Computed values

Ir(111), with a quarter layer of O in fcc hollows (2×2), reacted TiBr4 (split into Br3Ti (on Ir and O) and Br (on Ir)), coverage 0.98 per nm²
functional: r2SCAN on r2SCAN+rVV10 geometries
remark: other products may be lower
electron work function (EWF) with adsorbate: 5.95 eV

bare (110)-oriented tantalum surface, reacted BCl3 (split into BCl (on Ta) and 2 × Cl (on Ta)), coverage = 0.81/nm2
functional: r2SCAN on r2SCAN+rVV10 geometries
remark: other products may be lower
electron work function (EWF) with adsorbate: 4.84 eV

bare Cu(111), intact adsorbed CF2, coverage 1.14 per nm²
functional: r2SCAN on r2SCAN+rVV10 geometries
electron work function (EWF) with adsorbate: 5.00 eV

bare Pt(111), adsorbed product of the step Et* → CH2=CH2* + H* (earlier: Et is adsorbed alone), coverage 0.94 per nm²
functional: r2SCAN on r2SCAN+rVV10 geometries
remark: the program warned about the relaxation's electronic state; the product may have lower forms
electron work function (EWF) with adsorbate: 5.23 eV